- free-standing ZrO$_2$ slab (parent phase: polar orthorhombic Pca21, orientation: (101), cation layers: 8), polar axis [001], NH$_3$-covered surfaces (3 NH$_3$/37 Å² each): r2SCAN+rVV10 (remark: the same calculation in HSE06 missed its lab check; it may have no barrier to the lower form; sensitive to the arrangement of H; only metastable; the k-mesh can miss a band edge) E$_{vac}$ − E$_{VBM}$(bulk) at the positive polar surface 4.19 eV, ionization energy from the bulk VBM at the negative polar surface 6.06 eV
- bare RuAl(110), In atom (bonded to 3 C, and to Al and 2 Ru of the surface) of intact adsorbed InMe3, coverage 1.00 per nm²: r2SCAN on r2SCAN+rVV10 geometries (remark: at best metastable, as a reacted form is lower) Bader effective charge of indium in the ground state 0.95 e, q$_{Bader}$(In) with the core hole (hole charge included) 1.01 e, Bader electron gain ΔN of the adsorbate in response to core ionization (overestimates the transferred charge) 0.85
- amorphous 3:1:2 indium-gallium-zinc oxide, O atom (bonded to 3 In and 1 Zn at 2.14 to 2.21 Å), quenched structure 1, no defects: DFT-r2SCAN (remark: such values missed their lab check; a learned potential made the glass) ¹⁷O quadrupole coupling constant (C_Q) 3.50 MHz, quadrupole asymmetry parameter η 0.52
- Cl-capped silicon (100)-(2×1) surface, one Cl on each atom of the dimers, reaction PH3 → PH2* + H* (opening one of the surface's Si-Si bonds), in-plane cell area 1.18 nm², pressure of the gas 10 Pa: transition-state theory on rev-vdW-DF2//r2SCAN+rVV10 (remark: this method missed its lab check on sticking probabilities; with estimated vibrations) log10 of the forward rate constant from the adsorbed state (s⁻¹) at 250 °C -6.2
- H/O/TiN(111) with a full O layer on the next-layer N sites and an H:O ratio of 1:3, H sitting on O, reaction Mo(CO)6 → Mo(CO)5* + CO, lateral cell area: 0.93 nm²: rev-vdW-DF2//r2SCAN+rVV10 (remark: not checked against measurements) energy change of reaction from isolated reactants to adsorbed products 0.19 eV, ΔE$_{rxn}$ (separated reactants → separated products) 0.49 eV, product desorption energy 0.30 eV
- 4H-SiC, pair made of the Si vacancy and a N substitutional on C, 4H polytype, charge -3, on the Si site with 4 C at 1.88 to 1.89 Å and the C site with 4 Si at 1.88 to 1.90 Å, atom: Si with 1 N at 1.76 Å and 3 C at 1.88 to 1.90 Å, 1.8 Å from the defect: PBEsol ΔSCF on r2SCAN geometries (remark: such values missed their lab check; the frozen core may make Si's shifts 10 to 20% too large) Si 2p XPS chemical shift vs. the equivalent site in the defect-free crystal -0.68 eV, Si 2p core-level binding energy shift relative to the average over Si sites in the perfect crystal -0.66 eV
- bare W(110) slab, reaction OctSH → C8H17S* + H* (by C-H scission; OctSH = 1-octanethiol), in-plane cell area 1.48 nm², pressure of the gas 10 Pa: transition-state theory on rev-vdW-DF2//r2SCAN+rVV10 (remark: this method missed its lab check on sticking probabilities; crowded by its periodic images; with estimated vibrations) log10 of the forward rate constant from the adsorbed state (s⁻¹) at 250 °C 5.3
- N on O's site in amorphous Ga-Zn oxide (Ga:Zn = 2:1), at an O site originally bonded to Ga at 1.85 Å, Ga at 2.03 Å, Zn at 2.12 Å, Zn at 2.15 Å: HISS (remark: a learned potential made the glass; not checked against measurements, and a related check on crystals missed; one site in one model; includes a lasting rearrangement of the glass) (+1/−1) level's depth below the conduction band minimum 1.68 eV, (+1/−1) level relative to the valence band maximum 2.12 eV